Calculated properties

Calculations on a (10-10)-oriented PbSi5C6 surface (space group P31m, No. 157) (4.8 Å film) with SevenNet-l3i5+D3(BJ) (machine-learned potential) yield a surface energy per unit area of 2.95 J m⁻².
With PBEsol, we obtain for a (11-20)-oriented NiFe surface (space group P-6m2, No. 187) (8.6 Å film) a surface energy per unit area of 2.62 J m⁻².
With r2SCAN, we obtain for the (110) surface of AlN (space group F-43m) (4.6 Å film) (remark: doubtful: it includes the strain energy of another functional's geometry) a surface energy per unit area of 2.62 J m⁻².
With PBE, we obtain for the (11-20) surface of In2GaP2Sb (space group P3m1) (4.3 Å film) a surface energy per unit area of 0.29 J m⁻².
With LDA, we obtain for a (1 0 0)-oriented Cd2SSe surface (space group Pmn2_1, No. 31) (6.3 Å film) a surface energy per unit area of 0.46 J m⁻².
With PBE, we obtain for a (1 0 0)-oriented TiVO4 surface (space group I-4m2, No. 119) (5.7 Å film) a surface energy per unit area of 0.49 J m⁻².
Calculations on a (0 0 1)-oriented orthorhombic TiNiSi surface (space group Pnma, No. 62) (3.5 Å film) with PET-OMat-S (machine-learned potential) yield a surface energy per unit area of 2.18 J m⁻².
Calculations on the (110) surface of HfTiN2 (space group P4/mmm) (6.5 Å film) with LDA yield a surface energy per unit area of 1.78 J m⁻².
Calculations on a (1 1 0)-oriented Mg2SO surface (space group P4/mmm, No. 123) (9.7 Å film) with MACE-MPA-0 (machine-learned potential) yield a surface energy per unit area of -0.16 J m⁻².
Calculations on the (110) surface of beta-HgS (space group F-43m) (10.4 Å film) with PBEsol yield a surface energy per unit area of 0.25 J m⁻².
Calculations on a (1 0 0)-oriented PdNi surface (space group Pmmn, No. 59) (6.7 Å film) with PET-OMat-S (machine-learned potential) yield a surface energy per unit area of 1.78 J m⁻².
Calculations on the (100) surface of PtPdSi2 (space group Pmn21) (3.5 Å film) with PET-OMat-S (machine-learned potential) yield a surface energy per unit area of 1.09 J m⁻².
With PW91, we obtain for a (0 0 1)-oriented B20 MnSi surface (4.4 Å film) (remark: doubtful: it includes the strain energy of another functional's geometry) a surface energy per unit area of 1.92 J m⁻².
With PBE, we obtain for a (0 0 1)-oriented MnP-type ZrTe surface (7.0 Å film) a surface energy per unit area of 0.74 J m⁻².
With PET-OMat-S (machine-learned potential), we obtain for a (11-20)-oriented InGaAlAs3 surface (space group P3m1, No. 156) (6.2 Å film) a surface energy per unit area of 0.56 J m⁻².
Calculations on the (110) surface of rock-salt PbTe (space group Fm-3m) (6.9 Å film) with PBEsol yield a surface energy per unit area of 0.51 J m⁻².
Calculations on the (11-20) surface of Ga2NAs (space group P3m1) (3.6 Å film) with r2SCAN (remark: doubtful: it includes the strain energy of another functional's geometry) yield a surface energy per unit area of 0.12 J m⁻².
Calculations on a (1 1 1)-oriented cubic CaF2 surface (15.6 Å film) with PET-MAD-S 1.6 (machine-learned potential) yield a surface energy per unit area of 0.50 J m⁻². When it is measured, the surface energy is 0.45 J/m² ((111) face, 298 K).
With LDA (VWN), we obtain for a (0 0 1)-oriented WMo2 surface (space group Fmmm, No. 69) (6.7 Å film) (remark: doubtful: it includes the strain energy of another functional's geometry) a surface energy per unit area of 3.35 J m⁻².
With PET-MAD-S 1.6 (machine-learned potential), we obtain for the (10-10) surface of breithauptite (NiSb) (space group P63/mmc) (13.6 Å film) a surface energy per unit area of 0.94 J m⁻².
With EAM (force field), we obtain for the (001) surface of bcc Fe (space group Im-3m) (4.2 Å film) a surface energy per unit area of 2.47 J m⁻². As measured, Fe (δ, Im-3m) has a mean surface energy of 2.22 J/m² (high temperature, near melting point).
With PET-OMAD-S (machine-learned potential), we obtain for the (11-20) surface of InAlPSb (space group R3m) (6.3 Å film) a surface energy per unit area of 0.50 J m⁻².
With PBEsol+D3, we obtain for the (11-20) surface of Mg3P2 (space group P-3m1) (6.2 Å film) (remark: doubtful: it includes the strain energy of another functional's geometry) a surface energy per unit area of 1.26 J m⁻².
With PBE, we obtain for a (0 0 1)-oriented rutile TiO2 surface (space group P4_2/mnm, No. 136) (8.8 Å film) (remark: doubtful: it includes the strain energy of another functional's geometry) a surface energy per unit area of 1.03 J m⁻². Experiment gives TiO2 (rutile, P42/mnm) a mean surface energy of 2.2 J/m² (calorimetry).